Computed values

According to ωB97X-D3(BJ), the gas-phase abstraction RhH(CO)4 + Br → Rh(CO)4 + HBr has a Rh-H distance (reacting bond in the first reactant) of 1.58 Å, a Rh-H Mayer bond order (reacting bond in the first reactant) of 0.78 and a Hirshfeld charge on the Rh in the first reactant of 0.16 e.